Computed values

With SevenNet-l3i5+D3(BJ) (machine-learned potential), we obtain for SnSiGeAs4 [P2] ((001) biaxial strain, ε = -1%) an atomic volume of 24 Å³ per atom.
Calculations on Sr2Ti2O3Se3 [Cmmm] (under 3 GPa pressure) with PET-MAD-S 1.6 (machine-learned potential) yield an atomic volume of 18 Å³ per atom.
With GGA-PBEsol, we obtain for hexagonal Ni2In [P63/mmc] a formation energy of -0.1 eV atom⁻¹.
Calculations on Ti2CN [P4/mmm] (+1% [100] uniaxial strain) with GGA-PBEsol yield an atomic volume of 10 Å³ per atom.
With GGA-PBEsol, we obtain for Ga3P2Sb [I-4m2] an atomic volume of 23 Å³ per atom.
With WC, we obtain for LaScSi2O7 [C2] (under 12 GPa pressure) a calculated band gap E_g of 5.0 eV.
With rev-vdW-DF2, we obtain for BN (boron nitride) [Fmm2] a lattice parameter along the a axis of 2.512 Å, a unit cell dimension b of 6.558 Å, a lattice parameter c of 4.344 Å, a density of 2.303 g/cm^3, a mean distance to the closest neighbouring atom of 1.449 Å and a minimum distance from B to any other atom of 1.449 Å. In the lab, BN (phase not stated) shows a density of 2.27 g/cm³ (ceramic).
Calculations on LuPb2AsO6 [P4/mmm] with SevenNet-0 (machine-learned potential) yield a formation energy of -1.7 eV atom⁻¹.